{"compound": "orthorhombic Ba₃SiO", "space_group": "Imma", "method": "DFT-PBEsol", "energy of formation [eV/atom]": -1.30}